bare W(110), surface W atom (bonded to 10 W, and to I of the adsorbate; level with the adsorbate-free surface's top heavy atom; one of 3 alike) beside reacted EtI (split into C2H5 (on W) and I (on W)), coverage 0.88 per nm² by PBEsol ΔSCF on r2SCAN+rVV10 geometries (remark: its lab check passed, but had no case like this; other products may be lower) -> core-level W 4f7/2 binding energy (from the Fermi level, calibrated to one measured line) 31.19 eV, core-level W 4f7/2 binding-energy shift (relative to the substrate's own line) -0.20 eV